Simulation summary

formula, symmetry, system, theory, remark, result
Mg2LaSnGe(1 0 0) slab, I4mm, 8.8 Å thick film, DFT-LDA, -, density of states within about 0.2 eV of the Fermi level 0.605 states/eV per atom
Ta2MnFe, Fm-3m, -, r2SCAN+SOC, -, magnetic moment 0.26 μB per atom
Ag2ZnGeSe4, C2, -, GGA-PBEsol, -, volume 24.2 Å³ per atom
Ca3La2, R-3m, "(11-20) surface, 3.7 Å film", GGA-PBEsol, -, work function 2.96 eV
Rh3Sn(1 0 0) slab, I4/mmm, 4.0 Å thick film, SCAN+rVV10, doubtful: it includes the strain energy of another functional's geometry, surface energy 2.16 J/m²
MnSe, P4/nmm, "Sb_Mn center, site fraction 1/16", PBEsol+DMFT, -, largest lasting moment of a d shell in the paramagnet 4.076 μB; largest instantaneous moment of a d shell 4.161 μB
MgRhPdZn, F-43m, -, PET-OMAD-S (machine-learned potential), -, bulk modulus 139 GPa
CaNi4B, P6/mmm, "C_B center, site fraction 1/6", GGA-PBEsol, -, density of states within about 0.4 eV of the Fermi level 0.869 states/eV per atom
La2Pt4Ga3Al, P-4m2, -, HISS, -, density of states within about 0.4 eV of the Fermi level 0.543 states/eV per atom
Fe3Co, P4/nmm, "neutral V_Fe center (site 2 of 3), supercell of 32 atoms, under cobalt-rich conditions", MACE-MPA-0 (machine-learned potential), -, formation energy 2.09 eV
U2RhC2, I4/mmm, -, CHGNet 0.3.0 (machine-learned potential), -, volume 15.0 Å³ per atom
Hf5ZrB3N2, P1, -, MS-B86bl, doubtful: it includes the strain energy of another functional's geometry, energy of mixing from Zr6B3N2 and Hf6B3N2 in the C2/m structure 0.647 meV/atom